DFT results

compound, method, result
O adsorbed on a Rh/Zn/Rh(111) sandwich structure strained by +2%, PET-MAD (a learned potential), adsorption energy ΔE_O at θ = 1/4 ML -3.32 eV; E_ads(O) from 1/4 to 1/2 ML -2.52 eV; differential Ead of O (θ from 1/2 to 1 ML) -1.44 eV; surface-normal vibrational wavenumber of O at 1/4 ML 517 cm-1
oxygen on a monolayer of Zr on Sc on Zr(0001), "r²SCAN (VASP, free layers: 2, k points: 12, layers: 4)", adsorption energy ΔE_O at θ = 1/4 ML -6.32 eV; E_ads(O) from 1/4 to 1/2 ML -5.94 eV; differential Ead of O (θ from 1/2 to 1 ML) -5.30 eV; change in surface work function upon adsorption of 1/4 ML -0.19 eV; surface-normal vibrational wavenumber of O at 1/4 ML 416 cm-1
titanium (0001) surface with adsorbed O atoms, "r²SCAN (our DFT code, free layers: 2, k points: 12, layers: 4, vacuum ang: 20)", adsorption energy ΔE_O at θ = 1/4 ML -6.39 eV; change in surface work function upon adsorption of 1/4 ML -0.28 eV
chemisorbed O on 1 ML Mo/Pt(111) strained by +3%, PET-MAD (a learned potential), adsorption energy ΔE_O at θ = 1/4 ML -5.61 eV; E_ads(O) from 1/4 to 1/2 ML -5.63 eV; differential Ead of O (θ from 1/2 to 1 ML) -4.83 eV; surface-normal vibrational wavenumber of O at 1/4 ML 485 cm-1
oxygen on a monolayer of Rh on Ir(111), the mean of r²SCAN and BEEF-vdW, adsorption energy ΔE_O at θ = 1/4 ML -1.97 eV; E_ads(O) from 1/4 to 1/2 ML -1.59 eV; differential Ead of O (θ from 1/2 to 1 ML) -0.814 eV; change in surface work function upon adsorption of 1/4 ML 0.56 eV; surface-normal vibrational wavenumber of O at 1/4 ML 462 cm-1; layer inversion energy for the two outermost layers under adsorbed oxygen 0.17 eV per atom
oxygen on Pt(111) at +8% strain, "r²SCAN (VASP, four layers)", adsorption energy ΔE_O at θ = 1/4 ML -1.81 eV; change in surface work function upon adsorption of 1/4 ML 0.15 eV; surface-normal vibrational wavenumber of O at 1/4 ML 348 cm-1
oxygen on a monolayer of Ir on Pd on Ir(111) at -3% strain, PET-MAD (a learned potential), adsorption energy ΔE_O at θ = 1/4 ML -3.37 eV; E_ads(O) from 1/4 to 1/2 ML -2.50 eV; differential Ead of O (θ from 1/2 to 1 ML) -0.603 eV; surface-normal vibrational wavenumber of O at 1/4 ML 577 cm-1
tantalum (110) surface with adsorbed O atoms, PET-MAD (a learned potential), adsorption energy ΔE_O at θ = 1/4 ML -6.37 eV; E_ads(O) from 1/4 to 1/2 ML -5.85 eV; differential Ead of O (θ from 1/2 to 1 ML) -4.99 eV; surface-normal vibrational wavenumber of O at 1/4 ML 521 cm-1